DFT results

1. monoclinic Br<sub>4</sub>Cl<sub>2</sub>Rb<sub>2</sub>Zr (space group No. 12): DFT-PBEsol (remark: without LO-TO splitting) highest optical phonon frequency at Γ 305 1/cm
2. rock-salt ScSe (space group Fm-3m): DFT-r2SCAN (remark: without LO-TO splitting) highest optical phonon frequency at Γ 238 1/cm
3. tetragonal As<sub>3</sub>CuHf<sub>2</sub> (space group No. 115), using the CuHf<sub>2</sub>Sb<sub>3</sub> cell parameters: DFT-PBEsol (remark: without LO-TO splitting) highest optical phonon frequency at Γ 157 1/cm
4. trigonal F<sub>6</sub>LiNaZr (space group No. 149): DFT-PBEsol (remark: without LO-TO splitting) highest optical phonon frequency at Γ 569 1/cm